Calculated properties

Mn_Sc at the Σ5 (210)[001] STGB in L1₂ Al3Sc, 1 solute atom per 1.12 nm² | DFT (PBEsol) (remark: not checked against measurements) | Rice-Wang change in cleavage work per impurity atom (negative when embrittling), impurity at its minimum-energy site on either cleaved surface: -0.19 eV
Ru at the Σ5 (001) twist boundary in face-centred cubic Rh, 1 solute atom per 0.72 nm² | r2SCAN meta-GGA (remark: only its sign was checked against measurements) | Rice-Wang change in cleavage work per impurity atom (negative when embrittling), impurity at its minimum-energy site on either cleaved surface: -0.05 eV | work of separation with solute minus that without, per area (solute at the most stable site of either fracture surface): -0.01 J/m2
Al at the Σ3 (112)[1-10] symmetric tilt grain boundary in fcc Ir, one solute atom per 0.72 nm² | DFT (PBEsol) (remark: only its sign in r2SCAN was checked against measurements) | free-surface minus interface segregation energy per solute atom (Rice-Wang, negative = embrittling), with the solute at its as-cleaved surface site: -0.46 eV
interstitial H at the coincidence interface of Si-terminated NiSi2(111) with Ti-terminated TiN(111), one solute atom per 0.88 nm², with TiN strained -2.8% and -2.8% to fit a 7:12 surface-cell match at 10.9° rotation | RPBE (remark: the same calculation in r2SCAN missed its lab check; an idealized interface, with no sites tried inside the TiN; the conductor would break within itself first) | Rice-Wang change in work of separation per solute atom, solute on the TiN fracture surface (negative if embrittling): -0.96 eV
C interstitial solute at the Sigma 3 (112) symmetric tilt grain boundary with [1-10] tilt axis in CsCl-type NiAl, 1 solute atom per 0.80 nm² | r2SCAN meta-GGA (remark: not checked against measurements) | Rice-Wang change in cleavage work per impurity atom (negative when embrittling), impurity at its minimum-energy site on either cleaved surface: -0.35 eV | work of separation with solute minus that without, per area (solute at the most stable site of either fracture surface): -0.07 J/m2 | surface segregation energy from an interstitial site in bulk NiAl, solute at its most stable site on either fracture surface (negative if bound): -1.54 eV
interstitial C at the coincidence interface of C54 TiSi2(001) with Ru(0001), area per solute atom 0.79 nm², surface unit cell ratio 1:3, rotation angle 29.9°, Ru strain 2% and 1.4%, axis convention a < b < c | RPBE (remark: the same calculation in r2SCAN missed its lab check; an idealized interface, with no sites tried inside the Ru; the conductor would break within itself first) | ΔW_sep per solute atom (Rice-Wang), solute on the Ru fracture surface, negative for embrittlement: -1.44 eV
Si substituting for Al at the coincidence interface of NiAl(110) with Ru(0001), one solute atom per 0.93 nm², matched at 8:15 surface cells, rotated by 30°, Ru strained by -0.2% and -2.2% | r2SCAN meta-GGA (remark: this method missed its lab check; an idealized interface, with no sites tried inside the Ru; the conductor would break within itself first) | ΔW_sep per solute atom (Rice-Wang), solute on the Ru fracture surface, negative for embrittlement: 1.57 eV | change in work of separation per area for cleavage that leaves the solute on ruthenium: 0.27 J/m2
F at the coincidence interface of Mo(110) with Ru(0001), one solute atom per 1.05 nm², matched at 15:16 surface cells, rotated by 24.7°, Ru strained by 3% and 0.9% | RPBE (remark: the same calculation in r2SCAN missed its lab check; an idealized interface, with no sites tried inside the Ru) | ΔW_sep per solute atom (Rice-Wang), solute on the Mo fracture surface, negative for embrittlement: -3.76 eV